We ran r2SCAN+rVV10 on KAmSe2 in R-3m and found that its magnetic moment on the americium atom is 6.01 μB and its magnetic moment on the selenium atom is -0.14 μB.
We ran r²SCAN on Sc2Ni3Pt3 in Pmmm and found that its logarithmic derivative of the magnetic moment with respect to volume is 1.45 and its bulk modulus is 186 GPa.
When AcMoO3 in Imma is calculated with HSE06, the computed bandgap energy is 2.86 eV.
We ran r2SCAN+rVV10 on CsRbGeCl4 in I4mm and found that its effective mass of electrons is 0.34 mₑ.
When Ca8NiZn2 in C2/m is calculated with r²SCAN, the magnetic moment on the nickel atom is 0.11 μB and the magnetic moment on the zinc atom is 0.04 μB.
We ran r2SCAN+rVV10 on Y4SnAsSe2 in P2/m and found that its ρλ product along the least favorable axis is 27.6 ×10⁻¹⁶ Ω m².
We ran r²SCAN on Ca2B2O5 in P212121 and found that its average partial charge on calcium by Bader partitioning is 1.63 e, its average partial charge on boron by Bader partitioning is 2.41 e and its average partial charge on oxygen by Bader partitioning is -1.62 e.
When CaPt6B4 in P-3m1 is calculated with r²SCAN, the D(EF) with spin-orbit interaction is 0.32 per eV per atom and the E_coh (SOC) is 5.67 eV/atom.
We ran r²SCAN on La2CuGa in P4/mmm and found that its volume per atom is 25.6 Å3/atom.
When Hf2TaNi9 in P4/mmm is calculated with r²SCAN, the Vzz at the Hf nucleus is -3.03 ×10²¹ V/m², the asymmetry parameter of the electric field gradient at Hf is 0.00, the magnitude of e²qQ/h at the Hf site is 247 MHz, the frequency of the uppermost Hf NQR line is 52.8 MHz, the Vzz at the Ta nucleus is 7.02 ×10²¹ V/m² and the asymmetry parameter of the electric field gradient at Ta is 0.00.
When Rh2PtInB in P4/mmm is calculated with r²SCAN, the heat of formation is -0.44 eV/atom.
We ran r2SCAN+U on Na2BaPuCl8 in P2/m and found that its abs(m_spin) on Pu (SOC) is 3.68 μB and its net spin moment μS from a spin-orbit calculation is 3.84 μB per formula unit.